Simulation summary

Formula; System; Functional; Remark; O 1s core-level binding energy (CLBE, from the surface's pre-adsorption vacuum level, aligned to one measured peak) [eV]; O 1s CLS relative to the substrate component [eV]; Initial-state component of the O 1s binding energy shift with respect to the substrate line [eV]; Final-state contribution to the O 1s core-level shift relative to the substrate peak [eV]
pristine surface of amorphous InGaZnO4; "surface O atom (bonded to Ga, and to Si of the adsorbate; 0.2 Å below the adsorbate-free surface's top heavy atom) beside reacted SiCl4 (split into Cl3Si (on O and Zn) and Cl (on Ga)), adsorption density 0.86 nm⁻²"; r²SCAN ΔSCF on r²SCAN+rVV10 geometries; "its lab check passed, but had no case like this; one small patch, and a learned potential made the glass; other products may be lower"; 537.37; 1.33; 0.37; 0.96